Compound  Method  Remark  Result
H₂ molecule at an interstitial site in amorphous InGaZnO with an In:Ga:Zn ratio of 1:1:4  DD-PBE0  a learned potential made the glass; not checked against measurements  scatter (one standard deviation) among sites beside voids of the lowest single-step reaction barrier from H₂ to one H on a metal atom and an OH group in charge state 0 0.19 eV; site-to-site standard deviation of the lowest activation energy for a single H₂ hop (sites beside voids, charge 0) 0.25 eV
molecular H₂ at an interstitial site in a-In-Zn-O (In:Zn atomic ratio 1:1)  r2SCAN meta-GGA  a learned potential made the glass; not checked against measurements  scatter (one standard deviation) among sites beside voids of the lowest single-step reaction barrier from H₂ to one H on a metal atom and an OH group in charge state 0 0.18 eV; site-to-site standard deviation of the lowest activation energy for a single H₂ hop (sites beside voids, charge 0) 0.34 eV
an interstitial H2 molecule in amorphous In-Zn oxide (In:Zn = 1:3)  r2SCAN meta-GGA  a learned potential made the glass; not checked against measurements  scatter (one standard deviation) among sites beside voids of the lowest single-step reaction barrier from H₂ to one H on a metal atom and an OH group in charge state 0 0.16 eV; site-to-site standard deviation of the lowest activation energy for a single H₂ hop (sites beside voids, charge 0) 0.53 eV
molecular H₂ at an interstitial site in a-In-Zn-O (In:Zn atomic ratio 2:1)  HISS  a learned potential made the glass; not checked against measurements; only 4 of 8 sites gave a value  standard deviation over sites beside voids of the lowest single-hop barrier (charge 0, from one H on metal and a hydroxyl to H2) 0.35 eV; scatter (one standard deviation) among sites beside voids of the lowest single-step reaction barrier from H₂ to one H on a metal atom and an OH group in charge state 0 0.10 eV; site-to-site standard deviation of the lowest activation energy for a single H₂ hop (sites beside voids, charge 0) 0.32 eV
an interstitial H2 molecule in amorphous Ga-Zn oxide (Ga:Zn = 5:1)  HISS  a learned potential made the glass; not checked against measurements  scatter (one standard deviation) among sites beside voids of the lowest single-step reaction barrier from H₂ to one H on a metal atom and an OH group in charge state 0 0.28 eV; site-to-site standard deviation of the lowest activation energy for a single H₂ hop (sites beside voids, charge 0) 0.46 eV
H₂ molecule at an interstitial site in amorphous InGaZnO with an In:Ga:Zn ratio of 1:3:6  HSE06 hybrid DFT  a learned potential made the glass; not checked against measurements  scatter (one standard deviation) among sites beside voids of the lowest single-step reaction barrier from H₂ to one H on a metal atom and an OH group in charge state 0 0.29 eV; site-to-site standard deviation of the lowest activation energy for a single H₂ hop (sites beside voids, charge 0) 0.37 eV
an interstitial H2 molecule in amorphous In-Ga-Zn oxide (In:Ga:Zn = 10:1:1)  HSE06 (relaxed in HSE06)  a learned potential made the glass; not checked against measurements  scatter (one standard deviation) among sites beside voids of the lowest single-step reaction barrier from H₂ to one H on a metal atom and an OH group in charge state 0 0.17 eV; site-to-site standard deviation of the lowest activation energy for a single H₂ hop (sites beside voids, charge 0) 0.23 eV
H₂ molecule at an interstitial site in amorphous InGaZnO with an In:Ga:Zn ratio of 2:2:1  HSE06 hybrid DFT  a learned potential made the glass; not checked against measurements  site-to-site standard deviation of the lowest activation energy for a single H₂ hop (sites beside voids, charge 0) 0.26 eV; scatter (one standard deviation) among sites beside voids of the lowest single-step reaction barrier from H₂ to one H on a metal atom and an OH group in charge state 0 0.30 eV
molecular H₂ at an interstitial site in a-In-Zn-O (In:Zn atomic ratio 1:2)  DD-PBE0  a learned potential made the glass; not checked against measurements  scatter (one standard deviation) among sites beside voids of the lowest single-step reaction barrier from H₂ to one H on a metal atom and an OH group in charge state 0 0.09 eV; site-to-site standard deviation of the lowest activation energy for a single H₂ hop (sites beside voids, charge 0) 0.25 eV
H₂ molecule at an interstitial site in amorphous InGaZnO with an In:Ga:Zn ratio of 3:1:1  HISS  a learned potential made the glass; not checked against measurements  scatter (one standard deviation) among sites beside voids of the lowest single-step reaction barrier from H₂ to one H on a metal atom and an OH group in charge state 0 0.25 eV; site-to-site standard deviation of the lowest activation energy for a single H₂ hop (sites beside voids, charge 0) 0.53 eV
H₂ molecule at an interstitial site in amorphous InGaZnO with an In:Ga:Zn ratio of 3:2:1  HISS  a learned potential made the glass; not checked against measurements  scatter (one standard deviation) among sites beside voids of the lowest single-step reaction barrier from H₂ to one H on a metal atom and an OH group in charge state 0 0.18 eV; site-to-site standard deviation of the lowest activation energy for a single H₂ hop (sites beside voids, charge 0) 0.46 eV
H₂ molecule at an interstitial site in amorphous InGaZnO with an In:Ga:Zn ratio of 2:1:3  HISS  a learned potential made the glass; not checked against measurements  scatter (one standard deviation) among sites beside voids of the lowest single-step reaction barrier from H₂ to one H on a metal atom and an OH group in charge state 0 0.16 eV; site-to-site standard deviation of the lowest activation energy for a single H₂ hop (sites beside voids, charge 0) 0.39 eV